Calculated properties

r²SCAN+rVV10 predicts that KBBr4 (I41/a) has a density of 3.46 g/cm³ and a cohesive energy of 3.20 eV/atom.